Q: What does HSE06 give for C<sub>15</sub>H<sub>11</sub>NO<sub>2</sub> [P-1, #2]?
A: The computed E<sub>gap</sub> is 3.51 eV.

Q: What does HSE06 give for BaVSeS<sub>2</sub> [Amm2, #38]?
A: The computed E<sub>gap</sub> is 0.00 eV.

Task: estimate the HSE06 result for Sr<sub>2</sub>PbGe<sub>2</sub> (strontium lead germanide) [Cmmm, #65].
Answer: computed E<sub>gap</sub> 0.00 eV

Task: estimate the HSE06 result for Li<sub>2</sub>NpPuS<sub>4</sub> (lithium neptunium plutonium sulfide) [P2/m, #10].
Answer: computed E<sub>gap</sub> 1.07 eV